compound & space group & functional & calculated density [g/cm^3] & mean distance to the closest neighbouring atom [Å] & unit-cell edge length a [Å] & b-axis lattice constant [Å] & lattice constant c [Å] & interaxial angle β in the conventional cell [deg] \\
\hline
CdO3Zn2 & C2 & GGA-PBEsol & 6.127 & 2.007 & 10.46 & 4.729 & 6.694 & 107.6 \\